DFT results

compound & symmetry & system & theory & remark & result \\
\hline
cubic MgO (magnesium monoxide) & No. 225 & Co interstitial defect & r²SCAN with HSE06 band edges & further charges may be stable & triple donor level (+3/+2) above E$_{v}$ 0.80 eV; triple donor level (+3/+2) below E$_{c}$ 5.74 eV; double donor level (+2/+1) above E$_{v}$ 2.73 eV; double donor level (+2/+1) below E$_{c}$ 3.81 eV; donor level (+1/0) above E$_{v}$ 4.83 eV; donor level (+1/0) below E$_{c}$ 1.72 eV \\
hexagonal LiMg$_{4}$Os$_{2}$H$_{13}$ (lithium magnesium osmium hydride) & No. 194 & Os self-interstitial & r²SCAN with HSE06 band edges & - & transition level (+4/+3) above E$_{v}$ 0.88 eV; transition level (+4/+3) below E$_{c}$ 3.71 eV; triple donor level (+3/+2) above E$_{v}$ 1.04 eV; triple donor level (+3/+2) below E$_{c}$ 3.55 eV; transition level (+2/0) above E$_{v}$ 2.49 eV; transition level (+2/0) below E$_{c}$ 2.10 eV \\
orthorhombic yttrium(III) fluoride & - & interstitial Li diffusion, q=+1 & hybrid DFT (HSE06) & this method missed its lab check & diffusion barrier along [0 1 0] 1.08 eV \\
monoclinic Se$_{2}$O$_{5}$ (diselenium pentoxide) & No. 14 & (10$\bar{1}$)-oriented surface, a half layer of O termination above O, O, SeO, a half layer of O and Se, from the bulk band edges & hybrid DFT (HSE06) & - & ionization potential (IP) 9.50 eV \\